| compound | space group | case | functional | remark | result |
|---|---|---|---|---|---|
| ordered Zr0.5Ti0.5S2 | No. 164 | biaxially strained by +1% in the (0001) plane | GFN1-xTB (tight binding) | doubtful: it relaxed to a cell whose proportions differ from the given one's by over 8% | calculated highest occupied to lowest unoccupied eigenvalue gap 0.000 eV |
| trigonal Te | No. 152 | - | PBE+rVV10L | - | calculated highest occupied to lowest unoccupied eigenvalue gap 0.000 eV |
| InGaAsBi | R3m | neutral As-on-Bi antisite, 28-atom cell | PW91 | - | calculated highest occupied to lowest unoccupied eigenvalue gap 0.000 eV |
| HgZnSeTe | Pmm2 | Br substituting for Te, 1 in 8 | PBE | - | calculated highest occupied to lowest unoccupied eigenvalue gap 0.000 eV |
| ordered CdSe0.5Te0.5 | No. 160 | - | HSE06@PBE | - | calculated highest occupied to lowest unoccupied eigenvalue gap 1.020 eV |
| GeSi7 | I-42m | neutral Si vacancy (site 3 of 3), 32-atom cell | GFN1-xTB (tight binding) | - | calculated highest occupied to lowest unoccupied eigenvalue gap 0.000 eV |
| AlSn7Te8 | No. 42 | near pair | rSCAN | - | calculated highest occupied to lowest unoccupied eigenvalue gap 0.000 eV |
| ordered CoGe0.25Si0.75 | No. 146 | Cu_{Ge} defect, 1 out of 4 | PBE | doubtful: the moment doesn't fit the electron count, so bands are partly filled on this k-mesh | calculated highest occupied to lowest unoccupied eigenvalue gap 0.000 eV |
| Mn4Al11 | No. 2 | Fe_{Al} defect (site 3 of 6), 1 out of 22 | RPBE | - | calculated highest occupied to lowest unoccupied eigenvalue gap 0.000 eV |
| WMoTe4 | P-6m2 | neutral Te-on-Mo antisite, 24-atom cell | rVV10 | - | calculated highest occupied to lowest unoccupied eigenvalue gap 0.000 eV |
| Ge3Si | P2/m | As substituting for Ge (next to 3 Ge and 1 Si), 1 in 24 | rSCAN | - | calculated highest occupied to lowest unoccupied eigenvalue gap 0.000 eV |
| GeSi4 | Cm | Ga substituting for Ge (site 1 of 2), 25% Ga | GFN1-xTB (tight binding) | - | calculated highest occupied to lowest unoccupied eigenvalue gap 0.000 eV |
| Mn3O4 | No. 141 | V_{Mn}^{0} defect (site 1 of 2), 28-atom host supercell | PBE | not the ground state | calculated highest occupied to lowest unoccupied eigenvalue gap 0.000 eV |
| ordered Cd0.5Zn0.5O | No. 156 | N_{O} defect (site 2 of 8), x_N = 4.17% | PBEsol | doubtful: the moment doesn't fit the electron count, so bands are partly filled on this k-mesh | calculated highest occupied to lowest unoccupied eigenvalue gap 0.000 eV |
| Ge2Si5C | No. 82 | Mg_{Si} defect (next to 4 Si), 1 out of 20 | r²SCAN | doubtful: the moment doesn't fit the electron count, so bands are partly filled on this k-mesh | calculated highest occupied to lowest unoccupied eigenvalue gap 0.000 eV |
| SnSiO4 | Cmmm | Bi substituting for Sn, 1 in 8 | PBE0+D3(BJ) | - | calculated highest occupied to lowest unoccupied eigenvalue gap 1.406 eV; largest local spin magnetic moment μ_spin 0.147 Bohr magnetons |
| TlInS2-II | No. 166 | V_{S}^{0} defect, 28-atom host supercell | revPBE | - | calculated highest occupied to lowest unoccupied eigenvalue gap 0.460 eV |
| MoSSe | No. 187 | V_{S}^{0} defect, 24-atom host supercell | PBE+D3(BJ) | - | calculated highest occupied to lowest unoccupied eigenvalue gap 0.052 eV |
| ordered In0.25Ga0.75Te0.5S0.5 | No. 156 | - | PBE+D3(BJ) | - | calculated highest occupied to lowest unoccupied eigenvalue gap 0.097 eV |
| ordered W0.25Mo0.75S2 | No. 44 | Fe_{Mo} defect (site 2 of 2), 1 out of 6 | PBE+D3(BJ) | - | calculated highest occupied to lowest unoccupied eigenvalue gap 0.000 eV |
| YSc6InN8 | No. 65 | V_{N}^{0} defect (next to 2 In and 4 Sc), 32-atom host supercell | r²SCAN | - | calculated highest occupied to lowest unoccupied eigenvalue gap 0.000 eV |
| ordered W0.25Mo0.75Te2 | No. 187 | V_{Mo}^{0} defect (site 2 of 2), 36-atom host supercell | rev-vdW-DF2 | - | calculated highest occupied to lowest unoccupied eigenvalue gap 0.000 eV |
| ordered Ga0.5Al0.5As | No. 156 | V_{As}^{0} defect (next to 1 Al and 3 Ga), 32-atom simulation cell, +2.4% equibiaxial strain parallel to (0001) | PBE | - | calculated highest occupied to lowest unoccupied eigenvalue gap 0.000 eV |
| SnGe | P3m1 | In substituting for Sn (site 2 of 4), under +1% of biaxial strain in the (0001) plane, 6.25% In | HSE06 | - | calculated highest occupied to lowest unoccupied eigenvalue gap 0.000 eV |
| zinc-blende InP | F-43m | Sn substituting for In, 12.5% Sn | WC | - | calculated highest occupied to lowest unoccupied eigenvalue gap 0.000 eV |
| Sb2S3 | No. 166 | Pb_{Sb} defect, biaxial ε∥ = -0.5% on (0001), 25% Pb | r²SCAN | - | calculated highest occupied to lowest unoccupied eigenvalue gap 0.000 eV |
| HfSnS4 | No. 10 | Nb_{Hf} defect, (100) biaxial strain ε = +1.5% ({0001} in hexagonal indices), substitution fraction 1/4 | PBE+D3(BJ) | - | calculated highest occupied to lowest unoccupied eigenvalue gap 0.000 eV |
| CuPt-ordered In0.5Ga0.5As | - | Pb_{Ga} defect, 1 out of 7 | PBE | - | calculated highest occupied to lowest unoccupied eigenvalue gap 0.000 eV |
| beta-PbO | Pbcm | In substituting for Pb, 1 in 16 | HSE06 | - | calculated highest occupied to lowest unoccupied eigenvalue gap 1.401 eV; M_tot per cell 1 Bohr magnetons; largest local spin magnetic moment μ_spin 0.091 Bohr magnetons |
| RbPb2PBr2 | No. 187 | Se_{Br} defect, x_Se = 25% | HSE06 | doubtful: the moment doesn't fit the electron count, so bands are partly filled on this k-mesh | calculated highest occupied to lowest unoccupied eigenvalue gap 0.000 eV; M_tot per cell 0.747 Bohr magnetons; largest local spin magnetic moment μ_spin 0.189 Bohr magnetons |
| KMo3Se3 | No. 176 | P_{Se} defect, 1 out of 12 | r²SCAN | - | calculated highest occupied to lowest unoccupied eigenvalue gap 0.000 eV |
| YScAl4N6 | No. 8 | C_{N} defect (next to 2 Al), x_C = 5.56% | PBEsol0 | - | calculated highest occupied to lowest unoccupied eigenvalue gap 2.385 eV; M_tot per cell 1 Bohr magnetons; largest local spin magnetic moment μ_spin 0.342 Bohr magnetons |